When Li4Ni3Sn3Sb2O16 (space group Cm) is calculated with r²SCAN+U, the ρ is 5.72 g/cm3 and the E_compound − E_competing phases is 31 meV per atom.
We ran r²SCAN+D4 on As8Se3 (space group R-3m) and found that its ρ is 5.53 g/cm3, its E_compound − E_competing phases is 25 meV per atom and its density of states at the Fermi level is 0.09 per eV per atom.
We ran r²SCAN+rVV10 on orthorhombic Cs2CuNbTe4 (space group Fddd, orthorhombic) and found that its ρ is 5.00 g/cm3, its E_compound − E_competing phases is 5 meV per atom and its atomisation energy per atom is 3.63 eV/atom.
We ran r²SCAN+U on monoclinic ZrWO4 (space group P2/c, monoclinic) and found that its ρ is 7.72 g/cm3 and its E_compound − E_competing phases is 71 meV per atom.
We ran r²SCAN+rVV10 on tetragonal BaZnBiF (space group P4/nmm, tetragonal) and found that its ρ is 7.28 g/cm3, its E_compound − E_competing phases is -19 meV per atom, its atomisation energy per atom is 3.76 eV/atom and its density of states at the Fermi level is 0.07 per eV per atom.
When tetragonal Ba3PtO4 (space group I4/mmm, tetragonal) is calculated with r²SCAN, the ρ is 7.65 g/cm3, the E_compound − E_competing phases is 44 meV per atom and the atomisation energy per atom is 5.18 eV/atom.
We ran r²SCAN+U on monoclinic Rb5GdMo4O16 (space group P2/m, monoclinic) and found that its ρ is 4.35 g/cm3 and its E_compound − E_competing phases is 2 meV per atom.
When orthorhombic LaCu6Ag6 (space group Immm, orthorhombic) is calculated with r²SCAN, the ρ is 9.33 g/cm3, the E_compound − E_competing phases is 52 meV per atom, the atomisation energy per atom is 3.46 eV/atom and the density of states at the Fermi level is 0.36 per eV per atom.
We ran r²SCAN on rhombohedral Sr2Pd2Ag15 (space group R-3m, rhombohedral) and found that its ρ is 8.93 g/cm3, its E_compound − E_competing phases is 44 meV per atom, its atomisation energy per atom is 3.01 eV/atom and its density of states at the Fermi level is 0.31 per eV per atom.
We ran r²SCAN on orthorhombic BeGeN2 (space group Pna21, orthorhombic) and found that its ρ is 4.96 g/cm3, its E_compound − E_competing phases is -161 meV per atom and its atomisation energy per atom is 5.08 eV/atom.
When rhombohedral Li6WO6 (space group R-3, rhombohedral) (without spin polarization) is calculated with r²SCAN, the ρ is 4.37 g/cm3 and the atomisation energy per atom is 4.96 eV/atom.
We ran r²SCAN on C14 ScFe2 (space group P63/mmc) and found that its ρ is 5.93 g/cm3, its E_compound − E_competing phases is 18 meV per atom, its atomisation energy per atom is 4.60 eV/atom and its density of states at the Fermi level is 0.69 per eV per atom.
When Ga2Te3 (space group Imm2) is calculated with r²SCAN, the ρ is 5.37 g/cm3, the E_compound − E_competing phases is 10 meV per atom and the atomisation energy per atom is 2.89 eV/atom. When Ga2Te3 (F-43m) is measured, the cohesive energy is 3.04 eV per atom (heats of formation). When Ga2Te3 (cubic, F-43m) is measured, the density is 5.57 g/cm³ (298 K).
When rhombohedral CdAlSbS (space group R3m, rhombohedral) is calculated with r²SCAN, the ρ is 4.45 g/cm3, the E_compound − E_competing phases is 18 meV per atom and the atomisation energy per atom is 3.12 eV/atom.
When orthorhombic CaTi2O4 (space group Cmcm, orthorhombic) is calculated with r²SCAN+rVV10, the ρ is 4.47 g/cm3, the E_compound − E_competing phases is 31 meV per atom, the atomisation energy per atom is 6.65 eV/atom and the density of states at the Fermi level is 0.38 per eV per atom.
We ran r²SCAN+rVV10 on tetragonal Sc2GeSe (space group I41/amd, tetragonal) and found that its ρ is 4.87 g/cm3, its E_compound − E_competing phases is -2 meV per atom, its atomisation energy per atom is 5.24 eV/atom and its density of states at the Fermi level is 0.14 per eV per atom.